Simulation summary

When VSnSe4 (P2/m) is calculated with r²SCAN+rVV10, the DOS within ~0.4 eV of EF is 0.522 states/eV per atom, the electron spin polarization in an energy window around EF is 58.38 % and the largest local magnetic moment (spin contribution) is 1.469 μB.
We ran PBEsol on a neutral nickel vacancy (VNi) in Ir2Ni (Pnma) (periodic cell with 24 atoms) and found that its DOS within ~0.4 eV of EF is 1.342 states/eV per atom.
We ran HSE06 on a cadmium atom occupying an indium lattice site (CdIn) in Mg2La3In (C2/m) (1/4 substitution) and found that its DOS within ~0.4 eV of EF is 0.812 states/eV per atom.
When a neutral rhodium-on-iron antisite (RhFe) in BaFeRhP2 (I-4m2) (periodic cell with 25 atoms) is calculated with r2SCAN, the DOS within ~0.4 eV of EF is 0.456 states/eV per atom.
We ran PBEsol on a neutral titanium-on-ruthenium antisite (TiRu) (next to 8 Ru and 4 Ti) in TiNbRu6 (P4/mmm) (periodic cell with 32 atoms) and found that its DOS within ~0.4 eV of EF is 1.119 states/eV per atom.
When NbRu2Ni (P4/mmm) is calculated with v2-sregTM, the DOS within ~0.4 eV of EF is 0.815 states/eV per atom.
When Zr2Pd9Ge (P4/mmm) is calculated with r²SCAN+rVV10+SOC, the DOS within ~0.4 eV of EF is 0.206 states/eV per atom.
When Ta4SiSe8 (F-43m) is calculated with rVV10, the DOS within ~0.4 eV of EF is 0.590 states/eV per atom.
When Y5Ta2O12 (C2/m) is calculated with r2SCAN, the DOS within ~0.4 eV of EF is 0.069 states/eV per atom.
When a neutral Al vacancy in PtAuAl4 (P4/mmm) (24-atom cell) is calculated with AM05, the DOS within ~0.4 eV of EF is 0.341 states/eV per atom.
We ran optPBE-vdW on In substituting for Mg (4-fold site) in Mg9Si5 (P63/m) (1 in 18) and found that its DOS within ~0.4 eV of EF is 0.215 states/eV per atom.
When Y6Ta12ON23 (Cm) is calculated with r²SCAN+rVV10+SOC, the DOS within ~0.4 eV of EF is 0.170 states/eV per atom.
When a neutral platinum-on-iron antisite (PtFe) (next to 12 Fe and 2 Pt) in Fe8Pt (I4/mmm) (periodic cell with 27 atoms) is calculated with PBEsol, the DOS within ~0.4 eV of EF is 0.922 states/eV per atom, the electron spin polarization in an energy window around EF is -2.37 %, the total magnetization of the cell is 58.19 μB and the largest local magnetic moment (spin contribution) is 2.543 μB.
When a phosphorus atom occupying a carbon lattice site (P_C) (site 4 of 4) in Ta4V3C7 (R-3m) (P doping level: 4.76%) is calculated with optB86b-vdW, the DOS within ~0.4 eV of EF is 0.475 states/eV per atom.
We ran optB88-vdW on BaMo3Te3 (P63/m) and found that its DOS within ~0.4 eV of EF is 0.636 states/eV per atom.
We ran HISS on a zinc atom occupying a scandium lattice site (ZnSc) in YScPd (P31m) (1/9 substitution) and found that its DOS within ~0.4 eV of EF is 0.744 states/eV per atom.
We ran vdW-DF3-opt2 on ScNbCo4 (F-43m) and found that its DOS within ~0.4 eV of EF is 1.278 states/eV per atom.
When a silver atom occupying an iridium lattice site (AgIr) in MnIrCoGe (F-43m) (1/8 substitution) is calculated with PBEsol, the DOS within ~0.4 eV of EF is 0.440 states/eV per atom, the electron spin polarization in an energy window around EF is 37.74 %, the total magnetization of the cell is 38.04 μB and the largest local magnetic moment (spin contribution) is 3.313 μB.
We ran LDA on an antimony atom occupying a zirconium lattice site (SbZr) in ZrTiSe4 (P2/m) (1/4 substitution) and found that its DOS within ~0.4 eV of EF is 0.306 states/eV per atom.
We ran r²SCAN+SOC on a neutral Pd vacancy (site 1 of 4) in Pd13Tl9 (P-3m1) (44-atom cell) and found that its DOS within ~0.4 eV of EF is 0.365 states/eV per atom.
We ran r²SCAN+rVV10 on Ir2PdSn4 (R-3m) and found that its DOS within ~0.4 eV of EF is 0.394 states/eV per atom.
When a cobalt atom occupying a silicon lattice site (CoSi) in Mn5Si3-type Y5Si3 (1/12 substitution) is calculated with AM05, the DOS within ~0.4 eV of EF is 0.753 states/eV per atom.
We ran PBEsol on a cadmium atom occupying a germanium lattice site (CdGe) in niobium digermanide (P3212) (1/18 substitution) and found that its DOS within ~0.4 eV of EF is 0.347 states/eV per atom.
We ran PBEsol on a neutral gold vacancy (VAu) in Ag2AuSn (P4/mmm) (periodic cell with 32 atoms) and found that its DOS within ~0.4 eV of EF is 0.320 states/eV per atom.
When LaY3Po4 (Pm-3m) is calculated with HISS (remark: doubtful: the k-mesh, or the interpolation on it, may be too coarse), the DOS within ~0.4 eV of EF is 0.673 states/eV per atom.
When a hafnium atom occupying a zirconium lattice site (HfZr) in ZrPdAs (P31m) (1/9 substitution) is calculated with rev-vdW-DF2, the DOS within ~0.4 eV of EF is 0.591 states/eV per atom.
We ran r²SCAN+D3(BJ) on Mg4Ag3Sn (R-3m) and found that its DOS within ~0.4 eV of EF is 0.260 states/eV per atom.
We ran PBEsol on a lithium atom occupying a nickel lattice site (LiNi) in CuAl2-type Ta2Ni (Li doping level: 12.5%) and found that its DOS within ~0.4 eV of EF is 0.953 states/eV per atom.
We ran BLYP on a neutral tin vacancy (VSn) in MnSn2SbO8 (Cmmm) (periodic cell with 24 atoms) and found that its DOS within ~0.4 eV of EF is 0.281 states/eV per atom, its electron spin polarization in an energy window around EF is 27.84 %, its total magnetization of the cell is 3.294 μB and its largest local magnetic moment (spin contribution) is 2.422 μB.
When TiNiAl5 (R3m) is calculated with AM05, the DOS within ~0.4 eV of EF is 0.535 states/eV per atom.
We ran LDA on a thallium atom occupying a tin lattice site (TlSn) in romarchite (tin monoxide) (Tl doping level: 25%) and found that its DOS within ~0.4 eV of EF is 0.166 states/eV per atom.
When MnMoPtNi (Pmmm) is calculated with PBEsol (remark: doubtful), the DOS within ~0.4 eV of EF is 0.884 states/eV per atom, the electron spin polarization in an energy window around EF is -10.19 %, the largest local magnetic moment (spin contribution) is 1.994 μB, the E_MCA (positive: easy axis, negative: easy plane) is 0.206 meV per atom, the MAE density (easy axis if positive) is 2.560 MJ/m³ and the orbital moment m_orb of the most strongly magnetic element is 0.035 μB.